Computed values

harmonic transition-state theory on rev-vdW-DF2 run on the reaction N2H4* → NH2NH* + H* on Ru(0001) precovered with 0.6 cymene per nm², 1.59 nm² cell, cymene: p-cymene (remark: this method missed its lab check on clean surfaces' barriers; any barrier to entering the layer is left out) finished: log10(sr) at 300 °C, with sr the reactive sticking coefficient without blocking by the layer = 0.0
harmonic transition-state theory on rev-vdW-DF2 run on bond-breaking step MoCl₅* → MoCl₄* + Cl* on hydrogen-precovered molybdenum (110), 10.7 H nm⁻², surface cell area 1.12 nm² (remark: this method missed its lab check on clean surfaces' barriers; the saddle has no imaginary mode on a rigid slab; the layer rearranges into a higher form than its reference, and a lower one may exist; may be too fast, as any rise to the separated fragments isn't counted) finished: log10(sr) at 300 °C, with sr the reactive sticking coefficient without blocking by the layer = 0.0